| Compound | Space group | System | Functional | Work function [eV] |
|---|---|---|---|---|
| Cd2Hg(11-20) surface | #164 | - | r2SCAN+rVV10 | 4.09 |
| BaScHf2N4 | P4/nmm | (001) surface | r²SCAN | 2.53 |
| Ge3Pr3Sm2(211) surface | #83 | - | r²SCAN | 2.84 |
| Pr2NiSb2 | I-42d | (001) surface, no spin | r2SCAN+rVV10 | 3.67 |
| ordered V3Ge0.5Si0.5(211) surface | #200 | - | r²SCAN | 3.99 |
| AcCuSb2 | I4/mmm | (101) surface | r2SCAN+rVV10 | 4.25 |
| Ca9O9Ru2(110) surface | #139 | - | r²SCAN | 1.70 |
| double perovskite LiO6OsSr2(101) surface | - | - | r²SCAN | 3.63 |